Computed values

r2SCAN ΔSCF on r2SCAN+rVV10 geometries run on bare Mo(110), surface Mo atom (bonded to H and 10 Mo, and to C of the adsorbate; level with the adsorbate-free surface's top heavy atom; one of 2 alike) beside intact adsorbed Pt(MeCp)Me3, coverage 0.89 per nm² (remark: its lab check passed, but had no case like this; partly dissociated, with a bond stretched by over 18%) finished: Mo 3d5/2 binding energy (referenced to the Fermi level, calibrated to one measured line) = 227.60 eV, Mo 3d5/2 BE shift from the substrate signal = -0.29 eV, Mo 3d5/2 CLS in the initial-state approximation, relative to the substrate peak = -0.23 eV, relaxation contribution to the Mo 3d5/2 chemical shift with respect to the substrate peak = -0.06 eV